{"compound": "MnP-type CrP", "space_group": "Pnma", "method": "PBEsol", "density [g/cm^3]": 5.87, "energy above the convex hull of competing phases [meV/atom]": -67, "total density of states (TDOS) at EF [per eV per atom]": 0.72, "measured": "density = 5.49 g/cm³ (theoretical density)"}
{"compound": "KGe3As3", "space_group": "Pnma", "method": "r2SCAN", "density [g/cm^3]": 4.24, "energy above the convex hull of competing phases [meV/atom]": 18, "cohesion energy [eV per atom]": 3.27}
{"compound": "BaPdGe2", "space_group": "Pmmn", "method": "r2SCAN+rVV10", "density [g/cm^3]": 6.78, "energy above the convex hull of competing phases [meV/atom]": 15, "cohesion energy [eV per atom]": 4.37, "total density of states (TDOS) at EF [per eV per atom]": 0.30}
{"compound": "InSnTe2", "space_group": "R-3m", "method": "LDA", "density [g/cm^3]": 6.92, "energy above the convex hull of competing phases [meV/atom]": 15, "total density of states (TDOS) at EF [per eV per atom]": 0.46}
{"compound": "Bi2O2(C4O4)", "space_group": "C2/m", "method": "r2SCAN", "density [g/cm^3]": 5.52, "energy above the convex hull of competing phases [meV/atom]": 260, "cohesion energy [eV per atom]": 5.21}
{"compound": "Sc5Sb4S", "space_group": "I4/m", "method": "r2SCAN", "density [g/cm^3]": 5.17, "energy above the convex hull of competing phases [meV/atom]": 44, "cohesion energy [eV per atom]": 4.61, "total density of states (TDOS) at EF [per eV per atom]": 0.26}
{"compound": "Al2TeSe2", "space_group": "I41md", "method": "rev-vdW-DF2", "density [g/cm^3]": 3.99, "energy above the convex hull of competing phases [meV/atom]": -7}
{"compound": "NiAs-type TiSb", "space_group": "P63/mmc", "method": "LDA", "density [g/cm^3]": 6.79, "energy above the convex hull of competing phases [meV/atom]": 51, "total density of states (TDOS) at EF [per eV per atom]": 0.93}
{"compound": "La4Bi2O", "space_group": "I4/mmm", "method": "r2SCAN", "density [g/cm^3]": 7.78, "energy above the convex hull of competing phases [meV/atom]": 87, "cohesion energy [eV per atom]": 4.89, "total density of states (TDOS) at EF [per eV per atom]": 0.61}
{"compound": "ScHfN2", "space_group": "R-3m", "method": "r2SCAN", "density [g/cm^3]": 9.11, "energy above the convex hull of competing phases [meV/atom]": -4, "cohesion energy [eV per atom]": 7.13, "total density of states (TDOS) at EF [per eV per atom]": 0.22}
{"compound": "Co9S8", "space_group": "Fm-3m", "method": "r2SCAN", "density [g/cm^3]": 5.69, "energy above the convex hull of competing phases [meV/atom]": 50, "cohesion energy [eV per atom]": 4.32, "total density of states (TDOS) at EF [per eV per atom]": 0.30, "measured": "density = 5.22 g/cm³ (cobalt pentlandite, from X-ray cell, natural mineral), cohesive energy = 4.23 eV per atom"}
{"compound": "Sr2As", "space_group": "R-3m", "method": "r2SCAN+rVV10", "density [g/cm^3]": 3.25, "cohesion energy [eV per atom]": 3.36, "total density of states (TDOS) at EF [per eV per atom]": 0.305}
{"compound": "ordered Rb0.25Na0.75Ag2", "space_group": "P3m1", "method": "r2SCAN", "density [g/cm^3]": 6.38, "energy above the convex hull of competing phases [meV/atom]": 49, "cohesion energy [eV per atom]": 2.25, "total density of states (TDOS) at EF [per eV per atom]": 0.28}
{"compound": "monoclinic ZnWO4", "method": "r2SCAN", "density [g/cm^3]": 7.91, "energy above the convex hull of competing phases [meV/atom]": -54, "cohesion energy [eV per atom]": 5.61, "measured": "density = 7.8 g/cm³ (experimental density)"}
{"compound": "MgMn6O12", "space_group": "Cc", "method": "r2SCAN", "density [g/cm^3]": 4.69, "energy above the convex hull of competing phases [meV/atom]": 21, "cohesion energy [eV per atom]": 5.03}
{"compound": "monoclinic RbTaO3", "method": "r2SCAN", "density [g/cm^3]": 6.26, "cohesion energy [eV per atom]": 6.27}